Simulation summary

LaRuSi₃ (space group I4mm) by r2SCAN meta-GGA → atomic volume 18.1 Å^3/atom